First-principles data

r²SCAN+rVV10 run on OH-terminated α-cristobalite SiO2(101) with 4.9 single Si-OH groups per nm², band of the symmetric Hf-C stretch of CH bonded to two C and Hf (mixed with the skeletal bend at Hf bonded to five C and three O; one mode per cell) at the reacting site after the step O-Hf(C5H5)(NMe2)(OH)* + H2O → O-Hf(C5H5)(OH)2* + HNMe2 (earlier: HfCp(NMe2)3 binds at O-H and loses NMe2 as HNMe2, then H2O replaces the grafted group's NMe2 with OH, releasing HNMe2), slab model with a cell area of 1.6 nm² (remark: the product may have lower forms) finished: mean length of the stretching bonds = 2.504 Å, Cartesian force constant between the bond's two atoms (along the bond) = 3.2 eV/Å²